| Formula | Space group | Case | Functional | Remark | Result |
|---|---|---|---|---|---|
| FeRh2In | Fm-3m | (110) surface, 8.7 Å film | r2SCAN | - | mean nearest-neighbour distance 2.590 angstrom; separation of the film's two opposite outermost atomic planes 7.227 angstrom; shortest interatomic distance 2.546 angstrom |
| ordered CsNa$_{0.5}$Li$_{0.5}$Te | P$\bar{4}$m2 | Br$_\text{Te}$, substitution level 1/8 | LDA | - | computed largest gap near E$_{F}$ 1.736 eV; computed HOMO-LUMO gap 0.000 eV |
| PTeY$_{2}$ | R$\bar{3}$m | (11$\bar{2}$0) face, d$_{slab}$ = 4.1 Å | HSE06 | doubtful: it includes the strain energy of another functional's geometry | γ$_{surf}$ 1.0 J m⁻² |
| HfInIr$_{2}$ | I4/mmm | (1 0 0) face, d$_{slab}$ = 8.6 Å | r2SCAN | - | computed energy band gap 0.0 eV |
| Sc4RuCu2Zn | R-3m | neutral Cu-on-Ru antisite, 32-atom cell, from the pure elements | PBEsol | - | E$_{form}$ 0.7 eV |
| Ni$_{3}$Zn | I4/mmm | Vac$_\text{Zn}^{×}$, 32 atoms/cell | r2SCAN+rVV10 | - | DOS within ~0.4 eV of E$_{F}$ 0.841 states/eV per atom; electron spin polarization in an energy window around E$_{F}$ -55.01 %; net magnetic moment of the simulation cell (spin only) 10.93 Bohr magnetons; largest on-site spin moment 0.602 Bohr magnetons |
| Zr3AlS | Cmcm | neutral native Al interstitial, relative to the pure elements, supercell of 30 atoms | r2SCAN+SOC | - | E$_{form}$ 2.2 eV |
| Fe$_{3}$Ga$_{2}$ | R$\bar{3}$m | - | PBEsol+DMFT | - | maximum long-time d-shell magnetic moment in the paramagnetic phase 1.601 Bohr magnetons; max. d-shell μ$_{inst}$ 2.231 Bohr magnetons |
| LaNi$_{2}$ScSi$_{2}$ | - | film, in (11$\bar{2}$0) orientation,, thickness: approx. 8 Å, indexing: ordered cell, substitution: Lu for outermost La | HSE06 | - | computed energy band gap 0.0 eV |
| palmierite-type strontium orthovanadate | - | In$_\text{Sr}$ (10-fold site), with 16.7% indium | HSE06 | - | computed HOMO-LUMO gap 0.000 eV |
| H$_{2}$INa$_{3}$ | Immm | - | MACE-MPA-0 (machine-learned potential) | - | frequency of the lowest Γ-point optical mode (negative values denote imaginary frequencies) 57.89 cm⁻¹ |
| In$_{3}$P$_{2}$Sb | Cmc2$_{1}$ | (1 1 0) face, d$_{slab}$ = 4.2 Å | HSE06 | - | valence band maximum below the vacuum level 5.8 eV |
| Ag$_{3}$Mg$_{4}$ | R$\bar{3}$ | - | r2SCAN | - | a 12.44 angstrom; lattice parameter c 5.793 angstrom |
| paramontroseite vanadium dioxide | - | (1 0 0) face, d$_{slab}$ = 13.9 Å | WC | - | net magnetic moment μ 0.3 μ_B/atom |
| chalcostibite copper antimony disulfide | Pnma | Ru$_\text{Cu}$, substitution level 1/8 | r2SCAN | - | ΔE$_{sub}$ 1.9 eV |
| W2FeB2 | P4/mbm | Ni substituting for Fe, 1 in 6 | MS-PBEl | doubtful: it includes the strain energy of another functional's geometry | ΔE$_{sub}$ 0.2 eV |